Simulation summary

Crystal; Space group; System; Theory; Remark; Result
Cs3Nb2Br9 (cesium niobium bromide); P63/mmc; (10-11) surface, outermost layer Br, subsurface Cs; r2SCAN+rVV10; -; "filled surface states above valence top 0.25 eV; empty surface states below conduction bottom 0.21 eV; tensile surface stress averaged over directions 0.0 N/m"
brownmillerite-type dicalcium aluminate; -; lithium dopant on a calcium site; DD-RSH-CAM; further charges may be stable; emission width at 300 K (electron capture at charge 0) 0.84 eV
Bi2AsS2; C2/m; chlorine dopant on a sulfur site, 4i position, fractional coordinates 0.47, 0, 0.76; DD-RSH-CAM; -; "transition level above valence band (+1/0) 0.55 eV; transition level below conduction band (+1/0) 0.00 eV"
α-NiMoO4; C2/m; -; r2SCAN+U; -; volume 12.3 Å³/atom
RbNaS; P4/nmm; (101) surface, ending in Rb over Na; r2SCAN+rVV10; -; "empty surface states below conduction bottom 0.54 eV; tensile surface stress averaged over directions 0.5 N/m"
BaCaMnTe3 (barium calcium manganese telluride); Cmcm; (001) surface, outermost layer a half layer of Ca, subsurface Te, from the bulk band edges; r2SCAN+rVV10; -; ionization energy 4.47 eV
FeSi64 (iron silicide); P-43m; (110) surface, outermost layer 16 Si, subsurface FeSi16; DFT-r2SCAN; -; work function 4.88 eV
In2Se3; Cc; self-trapped hole; r2SCAN+rVV10; no self-trapped carrier was found; trapping energy 0.00 eV